Simulation summary

According to PBE, tetragonal ordered Zr0.5Ti0.5O2 (I-4m2, tetragonal) ((001) plane strained biaxially by -0.8%) has a strain normal to the (001) plane of 1.090 %. At the PET-MAD-S 1.6 (machine-learned potential) level, WTi3N4 (P-3m1) shows a bulk modulus of 285 GPa.